Simulation summary

Crystal & Symmetry & Method & Remark & Enthalpy of formation [eV/atom] & experiment \\
\hline
ZrFeSi & P4/nmm & r2SCAN meta-GGA & - & -0.61 & - \\
tetragonal CaCoGa$_6$ & P4/mmm & MS-PBEl & - & -0.33 & - \\
antiperovskite Ti$_3$InN & - & WC & - & -0.98 & - \\
cubic YRuZn$_4$ & F$\bar{4}$3m & HSE06 hybrid DFT & - & -0.32 & - \\
cubic Y$_3$HfO & Pm$\bar{3}$m & MS-PBEl & - & -1.01 & - \\
monoclinic LiSc$_2$RuO$_6$ & C2/m & SevenNet-l3i5 (machine-learned potential) & - & -2.31 & - \\
tetragonal ordered LaRh$_2$Ga$_{0.5}$Al$_{1.5}$ & P$\bar{4}$m2 & mBEEF & - & -1.00 & - \\
rhombohedral Mg$_2$CdHg$_4$Te$_7$ & R3m & r2SCAN meta-GGA & - & -0.49 & - \\
orthorhombic ordered HfNiSi$_{0.5}$Ge$_{1.5}$ & Amm2 & HSE06 hybrid DFT & - & -0.48 & - \\
tetragonal LuAgSe$_2$ & P$\bar{4}$2$_1$m & DFT-LDA & doubtful: it includes the strain energy of another functional's geometry & -1.15 & - \\
tetragonal AuTlTe$_2$ & I$\bar{4}$2d & AM05 & doubtful: it includes the strain energy of another functional's geometry & 0.03 & - \\
trigonal Al$_2$Ga$_2$N$_3$As & P3m1 & PBEsol+D3(BJ) & doubtful: it includes the strain energy of another functional's geometry & -0.56 & - \\
tetragonal Ag$_2$AlO$_4$ & I4$_1$/a & MACE-MPA-0 (machine-learned potential) & - & -1.00 & - \\
Ni12AlSb3 & P4/mmm & r2SCAN meta-GGA & - & -0.18 & - \\
ZrScAg8 & C2/m & DFT-LDA & doubtful: it includes the strain energy of another functional's geometry & -0.10 & - \\
trigonal ordered Cd$_{0.125}$Zn$_{0.875}$O & P3m1 & HSE06 hybrid DFT & doubtful: it includes the strain energy of another functional's geometry & -1.48 & - \\
TiPtGa & P63/mmc & DFT-LDA & doubtful: it includes the strain energy of another functional's geometry & -0.86 & - \\
C6H12Te2 & P-1 & r2SCAN meta-GGA & doubtful: it includes the strain energy of another functional's geometry & -0.04 & - \\
Sr2CdPBi & P21/m & r2SCAN meta-GGA & - & -0.96 & - \\
Ruddlesden-Popper Sr$_2$TiO$_4$ & I4/mmm & DFT (PBEsol) & - & -3.18 & formation enthalpy = -2287.4 kJ/mol, or -3.3868 eV/atom (298 K) \\
tetragonal ordered CuGa$_{0.5}$Al$_{0.5}$S$_2$ & I$\bar{4}$ & revTPSS & doubtful: it includes the strain energy of another functional's geometry & -0.63 & - \\
tetragonal K$_2$ZrF$_4$Br$_2$ & I4/mmm & r2SCAN meta-GGA & - & -3.13 & - \\
ZnTiGeO5 & C2/c & DFT (PBEsol) & - & -2.15 & - \\
hexagonal ScCu$_2$Al$_3$ & P6/mmm & rMS-RPBEl & doubtful: it includes the strain energy of another functional's geometry & -0.35 & - \\